formula	case	functional	remark	result
(101) surface of α-cristobalite SiO2 with 4.9 Q³ silanols/nm²	band of the Si-O stretch of OH bonded to Hf and Si (one mode per cell) at the reacting site before the step O-HfCl3* + N2H4 → O-HfCl2(NHNH2)* + HCl (earlier: HfCl4 binds at O-H and loses Cl as HCl), 1.6 nm² surface cell	r2SCAN+rVV10	not checked against measurements; less sure, as it couples to atoms that were held	infrared intensity (per cell, field normal to the surface) 30 km/mol
H/Si(100)-(2×1) at 1 ML coverage (one H on each dimerized Si)	band of the bend of CH bonded to two C and Ru (mixed with the C-C stretch of CH bonded to two C and Ru; the 2nd highest in wavenumber of 5 such; 2 modes per cell) at the reacting site after the step Si-H* + Ru(EtCp)(dmpd) → Si-Ru(EtCp)* + Hdmpd (dmpd = 2,4-dimethylpentadienyl), 1.2 nm² surface cell	rev-vdW-DF2	not checked against measurements; the product may have lower forms	infrared intensity (per cell, field normal to the surface) 0.3 km/mol
β-Si3N4(0001) with 6.0 NH2 and 6.0 NH per nm²	band of the rock of NH2 bonded to Si (mixed with the motion of the slab's own bonds; 7 modes per cell) at the reacting site before the step N-H* + MoF6 → N-MoF5* + HF, 1.5 nm² cell	rev-vdW-DF2	not checked against measurements; other bonds also changed, which the equation doesn't show	infrared intensity (per cell, field normal to the surface) 9.5 km/mol
a-InGaZnO4 with 6.9 surface OH sites per nm²	band of the bend of OH bonded to In and Zn (mixed with the Ga-O stretch of O bonded to Ga and Si; the lower in wavenumber of 2 such; one mode per cell) at the reacting site after the step O-H* + O-SiH2(NEt2)* → (O)2SiH2* + HNEt2 (earlier: SiH2(NEt2)2 binds at O-H and loses NEt2 as HNEt2), 1.2 nm² surface cell	r2SCAN+rVV10	not checked against measurements; one small patch, and a learned potential made the glass; the product may have lower forms; less sure, as it couples to atoms that were held	infrared intensity (per cell, field normal to the surface) 18 km/mol
clean monoclinic HfO2(-111) surface	band of the torsion of CH3 bonded to N (mixed with the skeletal bend at N bonded to two C and Hf; the 2nd highest in wavenumber of 3 such; one mode per cell) at the reacting site after the step SiMe2(NMe2)2 → SiMe2(NMe2)* + NMe2*, 1.3 nm² surface cell	DFT (PBEsol)	not checked against measurements; the product may have lower forms	infrared intensity (per cell, field normal to the surface) 0.6 km/mol
bare Ge(100), with buckled dimers (p(2×2))	band of the symmetric N-C stretch of CH3 bonded to N (the higher in wavenumber of 2 such; 3 modes per cell) at the reacting site after the step Hf(NMe2)4 → Hf(NMe2)3* + NMe2*, 1.3 nm² cell	DFT (PBEsol)	not checked against measurements; another conformer than in r2SCAN+rVV10; the product may have lower forms; rough, from few k-points	infrared intensity (per cell, summed over both in-plane directions) 430 km/mol
pristine Mo(110)	band of the C-H stretch of CH3 bonded to Mo and Si (the lower in wavenumber of 2 such; 2 modes per cell) at the reacting site after the step SiMe3(NMe2) → SiMe3* + NMe2*, 1.1 nm² surface cell	r2SCAN+rVV10	not checked against measurements; the product may have lower forms	infrared intensity (per cell, field normal to the surface) 0.7 km/mol